DFT results

When a surface Hf atom (bonded to 6 O, and to F of the adsorbate; 1.6 Å below the adsorbate-free surface's top heavy atom; one of 2 alike) beside intact adsorbed BF3 on monoclinic HfO2(-111) hydroxylated to 2.3 bridged and 2.3 terminal OH groups/nm² (coverage 0.76 × 10¹⁴ cm⁻²) is calculated with r2SCAN ΔSCF on r2SCAN+rVV10 geometries (remark: its lab check passed, but had no case like this; its calibration, in a metal, may not carry over; less sure for a transition metal in a compound), the EB(Hf 4f7/2) (adsorbate-free surface E_vac = 0, calibrated to one experimental line) is 21.74 eV.